With rev-vdW-DF2, we obtain for the reaction Ru(Me-amd)2(CO)2(g) + 3 HCHO(g) → Ru(s) + 2 C2H4(g) + 4 HCN(g) + 5 CO(g) + 6 H2(g) (Me-amd: N,N'-dimethylacetamidinate) (remark: this method missed its lab check, putting depositions too far uphill) a ΔE_elec of reaction of 11.15 eV, a ΔG at 200 °C with each gas at 1 bar of 0.76 eV, a ΔG at 300 °C with each gas at 1 bar of -1.04 eV and a ΔG at 400 °C with each gas at 1 bar of -2.85 eV.
With optB88-vdW//rev-vdW-DF2, we obtain for the reaction Mo((CH3)3CN)2Cl2(g) + 2/3 BH3(g) → Mo(s) + 2 CH3C(CH2)CH3(g) + 2/3 BCl3(g) + 2 H2(g) + N2(g) (remark: this method missed its lab check, putting depositions too far uphill) a ΔE_elec of reaction of 1.49 eV, a ΔG at 200 °C with each gas at 1 bar of -1.69 eV, a ΔG at 300 °C with each gas at 1 bar of -2.25 eV and a ΔG at 400 °C with each gas at 1 bar of -2.81 eV.